We ran r²SCAN on La3Ni2N3P2 (I4/mmm) and found that its a-axis length is 3.804 Å and its c-axis lattice parameter is 21.40 Å. When the (101) face of Ti2Ni2Ga intermetallic (P4/mbm, tetragonal) (9.6 Å film) is calculated with r²SCAN, the density of states within about 0.2 eV of the Fermi energy is 0.697 states/eV per atom. When a neutral Cd-site vacancy in cadmium tin tungsten oxide CdSnWO6 (P42nm, tetragonal) (36-atom cell) is calculated with PBEsol+SOC, the M_tot per cell is 0.065 Bohr magnetons and the maximum local spin moment is 0.013 Bohr magnetons. We ran mTASK on a (110)-oriented film of Bi3SbS6 (about 8 Å thick (on the ordered crystal's own axes)) and found that its calculated minimum direct energy gap is 1.224 eV. We ran MS0 on the (11-20) face of SnPbPo2 (R-3m, rhombohedral) (4.6 Å film) and found that its E_vac − E_VBM is 4.3 eV. We ran r²SCAN+SOC on a neutral Cu-site vacancy (next to 8 Au and 6 Cu) in Au5Cu4Al intermetallic (P4/mmm, tetragonal) (40-atom cell) and found that its density of states within about 0.4 eV of the Fermi energy is 0.281 states/eV per atom. We ran r²SCAN+SOC on the (001) face of CaRhSn2 intermetallic (Cmcm, orthorhombic) (3.7 Å film) and found that its calculated E_gap is 0.0 eV. We ran GGA-PBEsol on the (100) surface of ZrWCoSi2 (I-4m2) (3.7 Å film) and found that its density of states within about 0.2 eV of the Fermi energy is 0.870 states/eV per atom and its maximum local spin moment is 0.000 Bohr magnetons. We ran GGA-PBEsol on the (11-20) face of Zn4HgSTe4 (R3m, rhombohedral) (6.4 Å film) and found that its calculated E_gap is 1.6 eV. We ran HISS on a sheet of WMoSeTe3 (remark: doubtful) and found that its E_vac − E_VBM is 5.5 eV. When Ta4TiPt3 intermetallic (Cmmm, orthorhombic) is calculated with MACE-MPA-0 (machine-learned potential) (remark: doubtful: it relaxed to a cell whose proportions differ from the given one's by over 8%), the compression modulus is 231 GPa. When the (110) surface of La4AgAl (P4/mmm) (5.4 Å film) is calculated with GGA-PBEsol, the γ_surf is 0.8 J/m^2. When the cesium lithium iron chloride Cs2LiFeCl6 (Fm-3m, cubic) is calculated with r²SCAN (remark: not the ground state; doubtful), the directionally averaged hole effective mass (harmonic mean) is 1.224 mₑ. When the (110) face of TiAu2Cu intermetallic (P4/mmm, tetragonal) (8.4 Å film) is calculated with HSE06, the calculated E_gap is 0.0 eV. We ran HSE06 on the (100) surface of EuAu2Ge2 (I4/mmm) (8.8 Å film) (remark: doubtful) and found that its density of states within about 0.2 eV of the Fermi energy is 0.325 states/eV per atom. When a neutral Pt vacancy (site 1 of 3) in La2Pt4AuSn3 (P-4m2) (30-atom cell, from the pure elements) is calculated with SevenNet-0 (machine-learned potential) (remark: doubtful: it relaxed to a cell whose proportions differ from the given one's by over 8%), the defect formation energy is 0.6 eV.